* palladium rhodium selenide (Pd5RhSe12) [C2/m, no. 12]: r2SCAN+rVV10 ħω_p 2.02 eV, r.m.s. Fermi speed 4.47 ×10⁵ m/s, electrical resistivity times electron MFP 56.2 ×10⁻¹⁶ Ω m², lowest plasma frequency ωp 1.55 eV, maximum plasma frequency 2.22 eV, product of resistivity and electron mean free path along the most favourable axis 47.1 ×10⁻¹⁶ Ω m²
* intermetallic Ba3Sr2Pd3 [Cm, no. 8]: r2SCAN meta-GGA ħω_p 1.55 eV, r.m.s. Fermi speed 2.51 ×10⁵ m/s, electrical resistivity times electron MFP 55.2 ×10⁻¹⁶ Ω m², lowest plasma frequency ωp 1.20 eV, maximum plasma frequency 1.91 eV, product of resistivity and electron mean free path along the most favourable axis 39.5 ×10⁻¹⁶ Ω m²
* AgSb2As [P4mm, no. 99]: r2SCAN meta-GGA ħω_p 5.93 eV, r.m.s. Fermi speed 9.52 ×10⁵ m/s, electrical resistivity times electron MFP 14.2 ×10⁻¹⁶ Ω m², lowest plasma frequency ωp 5.40 eV, maximum plasma frequency 6.17 eV, product of resistivity and electron mean free path along the most favourable axis 13.2 ×10⁻¹⁶ Ω m²
* Zr6CoGa2H10 [P-62c]: r2SCAN meta-GGA ħω_p 1.02 eV, r.m.s. Fermi speed 1.72 ×10⁵ m/s, electrical resistivity times electron MFP 87.7 ×10⁻¹⁶ Ω m², lowest plasma frequency ωp 0.88 eV, maximum plasma frequency 1.26 eV, product of resistivity and electron mean free path along the most favourable axis 59.1 ×10⁻¹⁶ Ω m²